Simulation summary

| Crystal | Case | Functional | Remark | Lower limit of log10 of the uptake-rate ratio W(110)/HfO₂ at 150 °C | Lower limit of log10 of the uptake-rate ratio W(110)/HfO₂ at 250 °C | Lower limit of log10 of the uptake-rate ratio W(110)/HfO₂ at 350 °C | Upper limit of log10 of the uptake rate on W(110) over that on HfO₂ at 150 °C | Upper limit of log10 of the uptake rate on W(110) over that on HfO₂ at 250 °C | Upper limit of log10 of the uptake rate on W(110) over that on HfO₂ at 350 °C |
|---|---|---|---|---|---|---|---|---|---|
| bare W(110) surface relative to amorphous HfO₂ with 6.7 OH nm⁻² | initial uptake of tetrakis(dimethylamido)hafnium after the inhibitor acetylacetone (enol) (100 Pa; a full layer wherever it stays), precursor gas at 10 Pa | transition-state theory on r2SCAN+rVV10 (no better than guessing on published processes) | this method missed its lab check on sticking probabilities; first steps on ideal surfaces, not a film's selectivity; one patch of a glass that a learned potential made; the limits are for a further step that takes 1 s or no time; this approach missed its lab check on selectivity; uptake on HfO2 may be too low; uptake on W(110) may be too high | -7.4 | -6.0 | -5.1 | -0.6 | 2.2 | 3.7 |